According to DFT-PBEsol, orthorhombic Sn2CSi5 (Cmm2, #35) (under uniaxial strain of -1% in the [100] direction) has an a of 7.468 angstrom, a unit-cell parameter b of 7.761 angstrom, a lattice parameter c of 5.557 angstrom, a D_calc of 4.019 g/cm3, an average nearest-neighbor distance of 2.194 angstrom and a distance from carbon to the closest atom in its first coordination shell of 1.972 angstrom.